rev-vdW-DF2 gives monoclinic HfPtSe4 in P2/m, no. 10 ((100) plane strained biaxially by -3%) a strain energy of 16.06 meV per atom and a mean in-plane stress σ∥ (positive = tensile) of -3.574 GPa.
GGA-PBEsol predicts that rhombohedral MgZnO2 in R3m, no. 160 ((0001) plane strained biaxially by -1.6%) has a strain energy of 5.141 meV per atom and a mean in-plane stress σ∥ (positive = tensile) of -4.210 GPa.
PET-OMat-S (machine-learned potential) gives monoclinic ZrTiO4 in C2/m, no. 12 ((010) plane strained biaxially by +0.75%) a strain energy of 1.375 meV per atom and a mean in-plane stress σ∥ (positive = tensile) of 2.136 GPa.
MACE-MPA-0 (machine-learned potential) predicts that monoclinic PdNi7 in P2/m, no. 10 ((001) plane strained biaxially by -1.5%) has a strain energy of 7.278 meV per atom and a mean in-plane stress σ∥ (positive = tensile) of -6.979 GPa.